Simulation summary

Task: estimate the rVV10 result for Y2AsPSe8 in C2.
Answer: bulk modulus 34 GPa

Q: What does HSE give for TaAgAl2 in P4/mmm (remark: doubtful: it includes the strain energy of another functional's geometry)?
A: The formation energy is -0.18 eV per atom.